When Ba(OH)<sub>2</sub> [C2] (compare: structure) is calculated with PBEsol against the same structure, the E − E<sub>ref</sub> (PBEsol, ref: lower-energy structure in the trial report) is 24 meV per atom.

We ran PBEsol against the same structure on NbIrGe [Pnma] (compare: structure) and found that its E − E<sub>ref</sub> (PBEsol, ref: lower-energy structure in the trial report) is 34 meV per atom.